- Nb2WSe2Te4 [P3m1], neutral Nb vacancy (site 2 of 2), 36-atom cell, from the pure elements: DFT (LDA) (remark: doubtful: it includes the strain energy of another functional's geometry) formation energy 2.6 eV
- ordered Hf₀.₂₅Zr₀.₇₅Sb₀.₅P₀.₅(112̄0) surface [P3m1], 9.5 Å thin film: DFT-PBEsol work function 4.0 eV
- Co₂Si₃V(112̄0) surface [R3m], 7.5 Å thin film: DFT (LDA) (remark: doubtful: it includes the strain energy of another functional's geometry) surface energy 2.5 J/m2
- CdHgOSe(100) surface [Pca2₁], 6.7 Å thin film: hybrid DFT (HSE06) electron affinity 4.5 eV
- FGaS [P3m1], freestanding sheet, 4-layer slab: SevenNet-l3i5+D3(BJ) (machine-learned potential) cleavage energy 0.6 J/m2
- Fe₃PW₂(101̄0) surface [P6₃/mmc], 12.3 Å thin film: DFT (r2SCAN) magnetic moment 1.2 μB/atom
- AcOH [F-43m], (110) surface, 4.1 Å film: DFT (r2SCAN) surface energy 0.7 J/m2
- ordered InP₀.₃₇₅As₀.₁₂₅Sb₀.₅ [Pm], V_In (q = 0) (site 3 of 8), 32-atom host supercell, chemical potentials taken from the elemental phases: OFR2 (remark: doubtful: it includes the strain energy of another functional's geometry) formation energy 3.0 eV
- GeHf₂ [I4/mcm], Au_Hf, 1 in every 16 substituted: r2SCAN+SOC (remark: doubtful: it includes the strain energy of another functional's geometry) substitution energy 2.1 eV
- C₃N [Cmmm], P_C (site 2 of 2), 1 in every 24 substituted: HSE06+D3(BJ) (remark: doubtful: the cell isn't fully relaxed) substitution energy 3.7 eV
- GaIrO₆Sr(112̄0) surface [P312], 5.1 Å thin film: hybrid DFT (HSE06) calculated smallest direct gap 2.041 eV
- AuCu2Sn3 [P-3m1]: DFT (r2SCAN) lattice constant a 4.213 Å, lattice constant c 15.59 Å
- Al6P3As2Sb [Pm], Si substituting for Al (site 6 of 6), 1 in 12: DFT (r2SCAN) lattice constant a 5.577 Å, lattice constant b 4.040 Å, lattice constant c 11.94 Å, mean distance from the doped site to its 4 nearest neighbours 2.393 Å, change in volume per atom -0.693 %
- FeRu₃Sc₄(100) surface [I4/mmm], 4.5 Å thin film: hybrid DFT (HSE06) largest spin moment on one atom 3.213 μB
- InSrZn₂ [R3m]: DFT-PBEsol bulk modulus 45 GPa
- AuCrPt₆ [P4/mmm], Ga_Pt (next to 4 Au and 8 Pt), 1 in every 24 substituted: DFT (r2SCAN) density of states within about 0.4 eV of the Fermi level 0.963 states/eV per atom, spin polarisation near the Fermi level 27.65 %, largest spin moment on one atom 2.938 μB
- InSiS3 [C2/m]: r2SCAN+D3(BJ) (remark: doubtful) hole mass (harmonic mean over directions) 1.025 m_e
- Al₂La₃Mg(112̄0) surface [P3̄m1], 8.0 Å thin film: DFT-PBEsol surface energy 1.0 J/m2
- GePdTi(112̄0) surface [P6̄m2], 4.3 Å thin film: DFT (r2SCAN) work function 4.6 eV
- AuBiOS [Cmme], Bi_S (q = 0), 32-atom host supercell, chemical potentials taken from the elemental phases: DFT (LDA) (remark: doubtful: it includes the strain energy of another functional's geometry) formation energy 2.2 eV
- Ag₃BrSe₃Te [R3m], Bi_Se, 1 in every 12 substituted: r2SCAN+D4 calculated widest gap near the Fermi level 0.671 eV, calculated gap between filled and empty levels 0.671 eV
- NiPtZn₃(001) surface [C2/c], 4.3 Å thin film: DFT-PBEsol (remark: doubtful) density of states within about 0.2 eV of the Fermi level 0.494 states/eV per atom
- Au₂SbSn(112̄0) surface [R3̄m], 14.2 Å thin film: r2SCAN+SOC (remark: doubtful: it includes the strain energy of another functional's geometry) surface energy 0.7 J/m2
- Mg2AgInSe4 [I-42m]: optB88-vdW bulk modulus 48 GPa
- ordered PbSnSe₀.₅Te₁.₅ [P1]: DFT (r2SCAN) calculated widest gap near the Fermi level 0.400 eV, calculated gap between filled and empty levels 0.400 eV
- teepleite (BClH₄Na₂O₄): DFT-PBEsol formation energy -1.7 eV/atom
- Co₄InS₈(001) surface [F4̄3m], 14.4 Å thin film: DFT (r2SCAN) work function 5.7 eV
- CeRu₄Sn₆(001) surface [I4̄2m], 14.6 Å thin film: DFT (r2SCAN) mean distance to the nearest neighbour 2.616 Å, distance between the film's outermost nuclei 13.66 Å, shortest distance between two atoms 2.539 Å
- CaIn₅Zn [P4/mmm]: WC density of states within about 0.4 eV of the Fermi level 0.422 states/eV per atom
- CaMgYZn [F-43m], (110) surface, 10.4 Å film: DFT (r2SCAN) surface energy 0.8 J/m2
- ordered Sn₀.₅Ge₀.₅S₀.₅Se₀.₅ [Pm], V_S (q = 0) (site 4 of 4), 32-atom host supercell, chemical potentials taken from the elemental phases: hybrid DFT (HSE06) (remark: doubtful: it includes the strain energy of another functional's geometry) formation energy 1.5 eV
- FePtSc₂, thin (110)-oriented layer, ~11 Å thick, outermost Fe replaced by Cu: hybrid DFT (HSE06) (remark: doubtful) density of states within about 0.2 eV of the Fermi level 0.297 states/eV per atom